{"formula": "Al1 La1 N2", "sg": "P3121", "case": "(01-11) surface", "xc": "r2SCAN+rVV10", "remark": "may be polar", "surface formation energy [J m⁻²]": 1.97}
{"formula": "Cd15 Mg1 S1 Te31 Zn16", "sg": "Cm", "xc": "HSEsol", "calculated band gap [eV]": 1.77}
{"formula": "Al2 Ga2 Mg1 Se6 Te2 Zn1", "sg": "P1", "xc": "r2SCAN+rVV10", "theoretical density [g/cm^3]": 4.60, "signed distance to the hull of all other phases (positive above) [meV per atom]": 38, "energy of cohesion [eV per atom]": 3.57}
{"formula": "Ba4 O6 Sn1", "sg": "R-3c", "case": "(11-20) surface", "xc": "r2SCAN", "E_vac − E_VBM [eV]": 3.63}